Task: estimate the PBEsol ΔSCF on HSE06 geometries result for a Si atom (bonded to 1 O at 1.64 Å and 3 Si at 2.33 to 2.36 Å; 1.1 Å into the Si from the interface) in a stack of nitrided SiO$_{2}$/Si(110) (remark: atoms' shifts narrowly missed their lab check; one small model of the interface; the frozen core made Si's shifts 12% too large in test molecules).
Answer: Si 2p chemical shift from the average binding energy in the bulk-like region of the elemental Si 0.74 eV, Si 2p binding-energy shift in the initial-state approximation, referenced to the mean line inside the silicon 0.33 eV and total minus initial-state Si 2p core-level shift (both relative to the mean line inside the Si) 0.41 eV

Q: What does rev-vdW-DF2 on r²SCAN+rVV10 geometries give for the reaction Ge-S + HF → Ge-F + H-S of one molecule with one Ge-S bond in GeS$_{2}$ in non-crystalline form (at a typical Ge–S–Ge linkage of 109°, breaking bond 2.23 Å, target Ge bonded to 4 S, leaving S to 2 Ge) (remark: not checked against measurements; a learned potential made the glass)?
A: The insertion energy of the intact molecule from the gas phase to a site beside the bond in the empty glass is 0.02 eV.

Task: estimate the ωB97M-V//ωB97X-D3(BJ) result for the gas-phase dissociation Fe(CO)4(SMe2) → Fe(CO)4 + Me2S (remark: not checked against measurements; the double hybrid and the other functionals disagree; a ground state's spin is unsure).
Answer: ΔE$_{diss}$(0 K) 1.06 eV

Task: estimate the DFT (r2SCAN) result for an O atom (neighbours Zn at 2.09 Å (which has 4 O), In at 2.14 Å (3 O), In at 2.18 Å (6 O), In at 2.26 Å (6 O); 3.02 Å from the defect) at an O vacancy (charge +1; the missing O was bonded to 3 In; nearest metals In at 2.0 Å, In at 2.1 Å, In at 2.9 Å, In at 3.2 Å and In at 3.7 Å) in amorphous In-Zn oxide (In:Zn = 2:1) (remark: a learned potential made the glass; it may ionize in a larger cell; this form is never the stable one in HSE06).
Answer: local s spin magnetization inside the PAW sphere 0.006 electrons and p-electron spin moment of the atom within its PAW sphere 0.034 electrons

Q: What does transition-state theory on r²SCAN+rVV10 give for the reaction C4H10O3P* + H2O → BuPO3H2 + OH* at a full inhibitor layer of butylphosphonic acid (bound by BuPO3H2 → PC4H10O3* + ½ H2; 5.4 per nm²) on bare W(110) surface (1.48 nm² surface unit cell, gas-phase pressure of 10 Pa) (remark: this method missed its lab check on layers' densities and losses; other bonds change too)?
A: The log10 of the reverse rate constant in s⁻¹ at 250 °C is 10.5, the E$_{A}$ (Arrhenius) for volatile product desorption at 250 °C is 1.33 eV, the log10 of the prefactor of desorption of the gaseous product in s⁻¹ at 250 °C is 22.8 and the log10(k$_{des}$/s⁻¹) of the gaseous product at 250 °C is 10.0.

Q: What does DFT (r2SCAN) give for the Σ21 (111) twist grain boundary in fcc Au (remark: this method missed its lab check)?
A: The grain boundary formation energy is 0.155 J/m² and the interfacial excess volume per unit area is 0.19 Å.

Task: estimate the rev-vdW-DF2 result for the reaction IrCp(CO)2* + H* → Ir(CO)2* + CpH* on Ir(211) (remark: this method missed its lab check; a pose with a barely broken bond is lower; the saddle is only one stage's, and another may be higher; DFT didn't follow the whole path).
Answer: activation barrier from reactants adsorbed at infinite separation 0.99 eV

Q: What does harmonic transition-state theory on rev-vdW-DF2 give for the reaction Rh(C2H4)2(Cp)* + O* → Rh(C2H4)2* + cyclo[CH(O)CHCHCHCH]* on Rh(211) (remark: this method missed its lab check on barriers; the barrier may be far too high, as the path may not begin at the reactant's lowest pose; only an estimate, as no saddle converged)?
A: The log10 of the forward rate constant in site⁻¹ s⁻¹ at 200 °C and unit coverages is 5.4, the log10 of the forward rate constant in site⁻¹ s⁻¹ at 300 °C and unit coverages is 6.8 and the log10 of the forward rate constant in site⁻¹ s⁻¹ at 400 °C and unit coverages is 7.8.